crystal, system, theory, remark, electron optical effective mass [m_0], unscreened free-carrier plasma energy [eV]
ZnO (P63mc) with Hf on 6.25% of the Zn sites (2.6×10²¹ cm⁻³), "periodic array of neutral dopants, at the undoped r2SCAN lattice, site symmetry 3m, no spin-orbit coupling", HSE06 on r2SCAN geometries, "this method missed its lab check; another form is close in energy, and other methods may prefer it", 0.689, 3.25
2H-MoTe₂ (P63/mmc) with a substitutional Br_Te density of 4.1×10²⁰ cm⁻³ (1.56% of the Te sublattice), "bulk layered crystal, periodic array of neutral dopants, at the undoped r2SCAN+rVV10 lattice, site symmetry 3m, no spin-orbit coupling", LAK on r2SCAN+rVV10 geometries, "the same calculation in HSE06 missed its lab check; another form is close in energy, and other methods may prefer it; the sampled k-points may miss some valleys", 0.628, 0.944
"Si-substituted InAlP₂ (P-4m2, 12.5% of the Al sublattice, dopant concentration 1.4×10²¹ cm⁻³)", "ordered alloy, periodic array of neutral dopants, at the undoped r2SCAN lattice, no spin-orbit coupling", DFT-r2SCAN, the same calculation in HSE06 missed its lab check; the sampled k-points may miss some valleys, 0.472, 1.99
Zn₂SnO₄ (P₄₁₂₂) with a 3.12% Ge fraction on the Zn sublattice (7.7×10²⁰ cm⁻³), "periodic array of neutral dopants, site beside 6 O, at the undoped r2SCAN lattice, site symmetry 2, no spin-orbit coupling", TASK on r2SCAN geometries, "the same calculation in HSE06 missed its lab check; another form is close in energy, and other methods may prefer it", 0.477, 2.11
HfS2 (P-3m1) with Cl on 5.56% of the S sites (1.7×10²¹ cm⁻³), "bulk layered crystal, periodic array of neutral dopants, at the undoped r2SCAN+rVV10 lattice, no spin-orbit coupling", TASK on r2SCAN+rVV10 geometries, the same calculation in HSE06 missed its lab check, 0.786, 1.70
ZnO (space group P6_3mc) doped with 5.9×10²⁰ cm⁻³ of Mo replacing 1.39% of the Zn atoms, "periodic array of neutral dopants, at the undoped r2SCAN lattice, site symmetry 3m, no spin-orbit coupling", DFT-r2SCAN, the same calculation in HSE06 missed its lab check, 0.480, 1.84
cubic SrTiO3 (Pm-3m) with Cl on 4.17% of the O sites (2.1×10²¹ cm⁻³), "periodic array of neutral dopants, at the undoped r2SCAN lattice, no spin-orbit coupling", HSE06 on r2SCAN geometries, this method missed its lab check; forms that distort the whole host were lower, 0.700, 2.03
α-Ga2O3 (R-3c) with Ta on 3.12% of the Ga sites (1.3×10²¹ cm⁻³), "periodic array of neutral dopants, at the undoped r2SCAN lattice, site symmetry 1, no spin-orbit coupling", TASK on r2SCAN geometries, "the same calculation in HSE06 missed its lab check; another form is close in energy, and other methods may prefer it; the mass is rough, as the band is strongly mixed; dopant states pin the Fermi level, so the carrier count is an estimate", 0.446, 1.54
Zn₂SnO₄ (P₄₁₂₂) with H at 1.5×10²¹ cm⁻³ on 3.12% of O sites, "periodic array of neutral dopants, site beside 3 Zn and 1 Sn, at the undoped r2SCAN lattice, site symmetry 1, no spin-orbit coupling", TASK on r2SCAN geometries, "the same calculation in HSE06 missed its lab check; the mass is rough, as the band is strongly mixed", 0.639, 1.83
SnO2 (P42/mnm) with I on 3.12% of the O sites (1.7×10²¹ cm⁻³), "periodic array of neutral dopants, at the undoped r2SCAN lattice, site symmetry m, no spin-orbit coupling", HSE06 on r2SCAN geometries, "this method missed its lab check; the host is distorted throughout the cell; another form is close in energy, and other methods may prefer it", 0.450, 2.30